Calculated properties

a free-standing (-101) film of 8 cation layers cut from monoclinic (P21/c) HfO2, with 2 × (O replaced by 2 F) on each face per 35 Å² cell by LDA on r2SCAN+rVV10 geometries (remark: not checked against measurements) → surface energy σ (mean of both faces, relative to the crystal and free HF and H2O at 0 K) -0.4 J m⁻², E_rel w.r.t. bulk monoclinic P21/c, HF(g) and H₂O(g) at 0 K -112.3 meV per cation, reaction energy relative to the bare film per O replaced by 2 F, consuming HF and releasing H₂O (negative if favorable) -2.304 eV, absolute electrostatic potential energy difference between the vacuum regions on either side of the slab 0.00 eV
slab model of the tetragonal Hf₀.₅Zr₀.₅O₂ (110) surface (P42/nmc, free-standing, 2 cation layers), indexed on a 3.6 × 3.6 × 5.2 Å cell, Hf and Zr in alternate planes, with 2 H2O taken up on each face per 26 Å² cell by PBEsol on r2SCAN+rVV10 geometries (remark: the same calculation in r2SCAN+rVV10 missed its lab check) → surface energy σ (mean of both faces, relative to the crystal and free H2O at 0 K) -0.3 J m⁻²
free-standing ZrO₂ slab (parent phase: monoclinic P21/c, orientation: (110), cation layers: 8), with 3 × (O added as a peroxide) on each face per 39 Å² cell by one-shot HSE06 on r2SCAN+rVV10 orbitals and geometries (remark: not checked against measurements) → surface energy σ (mean of both faces, relative to the crystal and free O2 at 0 K) 2.2 J m⁻², energy measured from the monoclinic (P21/c) bulk and a reservoir of free O₂ at 0 K 667.7 meV per cation, chemisorption energy per O from O₂ as a peroxo species on the bare film (negative when favoured) 0.680 eV, Δ(E_vac − E_VBM) relative to the bare film (bulk VBM, mean of the two faces) 1.81 eV